First-principles data

r²SCAN with a full core hole predicts that an O atom (neighbours Ga at 1.81 Å (which has 4 O), In at 2.06 Å (6 O), In at 2.10 Å (5 O)) in amorphous InGaZnO₄ (defect-free, quenched sample 8, 1 eV broadening, energy scale calibrated to ZnO's measured peak) (remark: such values missed their lab check; a learned potential made the glass) has an E_onset (O K-edge, σ = 0.25 Mb) of 531.96 eV, a centre of gravity of the oxygen K-edge X-ray absorption spectrum over 528–548 eV of 538.78 eV, a location of the 1st of 3 maxima in the O K-edge absorption cross-section of 533.2 eV, an O K-edge XAS peak position (peak 2 of 3) of 536.3 eV and an energy of the 3rd of 3 absorption maxima at the oxygen K edge of 538.7 eV.